r2SCAN meta-GGA predicts that Ti4VIr3 [Pmmm] has a Ti 3d orbital occupancy per atom of 2.9, a centre of gravity of the occupied Ti 3d states with respect to the Fermi energy of -2.68 eV, a V 3d orbital occupancy per atom of 4.1, a centre of gravity of the occupied V 3d states with respect to the Fermi energy of -1.25 eV, an Ir 5d orbital occupancy per atom of 7.9 and a centre of gravity of the occupied Ir 5d states with respect to the Fermi energy of -4.03 eV.